DFT-r2SCAN run on tetragonal Dy3ZrNi4B16(112) slab [I-4m2], treated as non-magnetic finished: surface energy = 2.35 J/m2